Calculated properties

## PuPd2Si2 [I4/mmm], +2.4% biaxial strain in the (110) plane
DFT-r2SCAN results
net magnetization: 0.00 μB/atom

## Cu2MgGeTe4 [Fmm2]
DFT-r2SCAN results
calculated band-gap energy: 0.35 eV

## MoReNb4 [Cmmm], at 3 GPa
DFT-r2SCAN results
longest Mo–neighbour distance in the first coordination sphere: 2.759 Å
ΔV/V0: -1.312 %

## RbCsH2Cl4 [I422], at 1.5 GPa
DFT-HSE06 results
volume: 26.6 Å^3/atom

## C3IN [P21/m], at 3 GPa
HSE06+D3 results
volume: 18.0 Å^3/atom

## RhSrO6Br [P312]
DFT-HSE06 results
electron effective mass m*: 1.32 m₀

## ZrCdF6 [P-31c], -1.5% biaxial strain in the (0001) plane
PET-MAD-S 1.6 (machine-learned potential) results
volume: 15.3 Å^3/atom

## Pb3PdBa [I4mm]
DFT (LDA) results
E_f: -0.52 eV atom⁻¹